[DFT-HSE06] A15 PtTa3: VRH shear modulus G = 116.4 GPa, Young's modulus (Voigt–Reuss–Hill average) = 301.3 GPa, single-crystal elastic constant C11 = 480.7 GPa, single-crystal elastic constant C12 = 126.4 GPa, single-crystal elastic constant C44 = 87.30 GPa, Voigt-Reuss-Hill Poisson ratio ν_VRH = 0.295
[DFT-PBEsol] NiBaGe in P4/nmm, #129: incompressibility = 22 GPa